Computed values

We ran transition-state theory on RPBE//r²SCAN+rVV10 on the etch step (*O)3Si(CH3) + HF(g) → (*O)2SiF(CH3) + *OH (HF breaking the Si-O back bond) on amorphous SiO2 functionalized with Si-CH3 at 4.1 groups per nm² (at the Si atom initially coordinated to three O at 1.62, 1.64 and 1.67 Å and one C at 1.85 Å, breaking the 1.62 Å bond, 1.45 nm² supercell) (remark: r2SCAN+rVV10 missed its lab check on barriers; may include the release of crowding strain; one patch of a glass that a learned potential made; one site of one small amorphous model) and found that its log₁₀ of the barrier-crossing rate (s⁻¹ per free site) from the gas phase at 25 °C and 1 Torr is -15.2, its log₁₀ of the barrier-crossing rate (s⁻¹ per free site) from the gas phase at 250 °C and 1 Torr is -7.7, its log₁₀ of the barrier-crossing rate (s⁻¹ per free site) from the gas phase at 600 °C and 1 Torr is -3.6 and its log10 of the elementary-step rate constant in s⁻¹ from the adsorbed state at T = 25 °C is -8.3.
We ran transition-state theory on r²SCAN+rVV10 on the etch step (*Si)2(*SiH)CH + HCl(g) → (*Si)2CH2 + *SiHCl (HCl breaking the C-Si dimer bond; C in place of the reacting Si atom) on (2×1)-reconstructed Si(100) surface with each dimer atom capped by a single H (computational cell spanning 1.18 nm² in the surface plane) (remark: this method missed its lab check on barriers) and found that its log₁₀ of the barrier-crossing rate (s⁻¹ per free site) from the gas phase at 25 °C and 1 Torr is -21.1, its log₁₀ of the barrier-crossing rate (s⁻¹ per free site) from the gas phase at 250 °C and 1 Torr is -10.7, its log₁₀ of the barrier-crossing rate (s⁻¹ per free site) from the gas phase at 600 °C and 1 Torr is -5.0, its log10 of the elementary-step rate constant in s⁻¹ from the adsorbed state at T = 25 °C is -15.5 and its log10 of the elementary-step rate constant in s⁻¹ from the adsorbed state at T = 250 °C is -3.6.